First-principles data

According to BEEF-vdW, ZrGeSi4N8 (I-4) (remark: doubtful: the cell is unstable against strain in DFT) has a C11 of 235.6 GPa, a C12 of 257.6 GPa, a C13 of 164.1 GPa, a C33 of 208.6 GPa and a C44 of 120.3 GPa.
According to rev-vdW-DF2, Pb2CdSeO6 (Fm-3m) (remark: doubtful: the cell is unstable against strain in DFT) has a C11 of 224.6 GPa, a C12 of 87.79 GPa and a C44 of -110.3 GPa.
At the SG4 level, Pb2SeTe (P3m1) shows a C11 of 45.23 GPa, a C12 of 48.61 GPa, a C13 of 10.05 GPa, a C33 of 58.86 GPa and a C44 of 8.09 GPa.
At the PBEsol level, Ga4Bi3Sb (I4mm) (at the lattice parameters of In4Bi3Sb) shows a C11 of 30.82 GPa, a C12 of 31.63 GPa, a C13 of 11.72 GPa, a C33 of 15.11 GPa and a C44 of -0.33 GPa.
According to SevenNet-l3i5+D3(BJ) (machine-learned potential), Cs3AlF6 (I4/mmm) has a C11 of 39.69 GPa, a C12 of 6.07 GPa, a C13 of 25.18 GPa, a C33 of 63.29 GPa and a C44 of 11.58 GPa.
According to SevenNet-0 (machine-learned potential), Ag2TiN2 (P-3m1) has a C11 of 205.2 GPa, a C12 of 97.09 GPa, a C13 of 82.51 GPa, a C33 of 204.5 GPa and a C44 of -18.66 GPa.
At the MACE-MPA-0 (machine-learned potential) level, Fe5CoNi (R3m) shows a C11 of 194.8 GPa, a C12 of 65.08 GPa, a C13 of 38.17 GPa, a C33 of 238.5 GPa and a C44 of 27.16 GPa.
According to SevenNet-0 (machine-learned potential), RuNi7Ge4 (P-3m1) has a C11 of 218.6 GPa, a C12 of 213.8 GPa, a C13 of 119.2 GPa, a C33 of 224.8 GPa and a C44 of 16.28 GPa.
At the PBEsol+D3(BJ) level, CClSb (I4mm) (at 1.5 GPa) shows a C11 of 14.60 GPa, a C12 of 21.91 GPa, a C13 of 4.63 GPa, a C33 of 59.59 GPa and a C44 of -6.67 GPa.
According to r2SCAN, Pb3Si3N8 (P-6) (at the lattice parameters of Ge3Si3N8) has a C11 of 368.6 GPa, a C12 of 211.4 GPa, a C13 of 143.1 GPa, a C33 of 484.1 GPa and a C44 of -7.47 GPa.
At the PBEsol level, Co2NiPt2 (R3m) (remark: doubtful: the cell is unstable against strain in DFT) shows a C11 of 361.7 GPa, a C12 of 206.2 GPa, a C13 of 152.6 GPa, a C33 of 402.9 GPa and a C44 of -4.69 GPa.
At the PBEsol level, Ru13Ir3 (P4/mmm) (remark: doubtful: the cell is unstable against strain in DFT) shows a C11 of 126.6 GPa, a C12 of 548.6 GPa, a C13 of 217.8 GPa, a C33 of 581.8 GPa and a C44 of 158.8 GPa.
According to MACE-MPA-0 (machine-learned potential), Ni3AgCu2In2 (R3m) has a C11 of 199.0 GPa, a C12 of 99.24 GPa, a C13 of 70.93 GPa, a C33 of 213.8 GPa and a C44 of 19.34 GPa.
According to r2SCAN, Mo2Al3 (I4/mmm) (at the lattice parameters of Fe2Al3) has a C11 of 275.3 GPa, a C12 of 484.9 GPa, a C13 of 358.1 GPa, a C33 of 373.0 GPa and a C44 of 242.5 GPa.
According to HSE06, Ca2CdSeO6 (Fm-3m) (remark: doubtful: the cell is unstable against strain in DFT) has a C11 of 274.6 GPa, a C12 of 81.79 GPa and a C44 of -70.18 GPa.
At the PET-MAD-S 1.6 (machine-learned potential) level, BaCuAlH6 (F-43m) shows a C11 of 22.20 GPa, a C12 of 71.11 GPa and a C44 of 5.86 GPa.
At the SevenNet-0 (machine-learned potential) level, Li7Cu (Fm-3m) shows a C11 of 12.44 GPa, a C12 of 15.15 GPa and a C44 of 13.45 GPa.
At the PET-MAD-S 1.6 (machine-learned potential) level, Pd2Ge (P63/mmc) (remark: doubtful: the cell is unstable against strain in DFT) shows a C11 of 191.1 GPa, a C12 of 215.5 GPa, a C13 of 121.2 GPa, a C33 of 210.8 GPa and a C44 of 33.69 GPa.
At the SevenNet-l3i5 (machine-learned potential) level, Ti3Pt (Pm-3m) shows a C11 of 151.2 GPa, a C12 of 155.9 GPa and a C44 of 22.33 GPa.
At the r2SCAN level, Nb2CrAg (P4/mmm) (remark: doubtful: the cell is unstable against strain in DFT) shows a C11 of 246.5 GPa, a C12 of 89.12 GPa, a C13 of 150.7 GPa, a C33 of 162.5 GPa and a C44 of -43.42 GPa.
At the rVV10 level, CBrN (I4mm) shows a C11 of 6.06 GPa, a C12 of 8.13 GPa, a C13 of 1.33 GPa, a C33 of 87.32 GPa and a C44 of -1.67 GPa.
According to SevenNet-0 (machine-learned potential), Ga2PtNiN (P4/mmm) (at 10 GPa) has a C11 of 294.7 GPa, a C12 of 131.5 GPa, a C13 of 122.5 GPa, a C33 of 309.9 GPa and a C44 of -2.00 GPa.
At the PBEsol level, MnInF6 (R-3m) (remark: doubtful: the cell is unstable against strain in DFT) shows a C11 of -16.69 GPa, a C12 of 100.3 GPa, a C13 of 59.38 GPa, a C33 of 167.3 GPa and a C44 of 3.37 GPa.
According to PET-MAD-S 1.6 (machine-learned potential), HgAt (Fm-3m) (remark: doubtful: the cell is unstable against strain in DFT) has a C11 of 8.76 GPa, a C12 of 25.78 GPa and a C44 of 1.37 GPa.